Simulation summary

clean (100) facet of the cubic polymorph of TaN (distorted structure), Mo atom (bonded to O and 4 Cl, and to N and Ta of the surface) of intact adsorbed MoOCl4, at a coverage of 0.65/nm² / r2SCAN ΔSCF on r2SCAN+rVV10 geometries (remark: not checked against measurements; the thin slab distorts; the surface is metastable, as it has a lower form; partly dissociated, with a bond stretched by over 18%; the slab is probably too thin, so it may be 0.4 eV off; at best metastable, as a reacted form is lower; less sure for a transition metal in a compound) / ΔBE(Mo 3d5/2) vs. Mo bonded to O and 4 Cl in MoOCl$_{4}$(g) (adsorbate-free surface work function added): -8.40 eV / initial-state part of the Mo 3d5/2 shift (relative to Mo bonded to O and 4 Cl in gaseous MoOCl4, after adding the adsorbate-free surface's work function): -4.99 eV / final-state (screening) part of the Mo 3d5/2 shift (relative to Mo bonded to O and 4 Cl in gaseous MoOCl4, after adding the adsorbate-free surface's work function): -3.41 eV
Ge(100)-(2×1), with one OH and one H on each dimer, and every OH on the same side of the row, Mo atom (bonded to 2 O and 2 Cl, and to O of the surface) of intact adsorbed MoO2Cl2, coverage 0.78 per nm² / HSE06 ΔSCF on r2SCAN+rVV10 geometries (remark: not checked against measurements; less sure, as electrons probably drifted into a level that the hole pulls down; less sure for a transition metal in a compound) / Mo 3d5/2 core-level shift relative to Mo bonded to 2 O and 2 Cl in gas-phase MoO$_{2}$Cl$_{2}$: -3.29 eV
amorphous InGaZnO4 with 6.9 OH per nm², Mo atom (in F4Mo; bonded to 4 F, and to 2 O of the surface) of the adsorbed product of the step O-H* + O-MoF5* → (O)2MoF4* + HF (earlier: MoF6 binds at O-H and loses F as HF), coverage 0.86 per nm² / HSE06 ΔSCF on r2SCAN+rVV10 geometries (remark: not checked against measurements; one small patch, and a learned potential made the glass; the surface is metastable, as it has a lower form; the product may have lower forms; less sure, as electrons probably drifted into a level that the hole pulls down; less sure for a transition metal in a compound) / molybdenum 3d5/2 core-electron binding energy shift (ΔCEBE) from Mo bonded to 6 F in gaseous MoF$_{6}$: -5.21 eV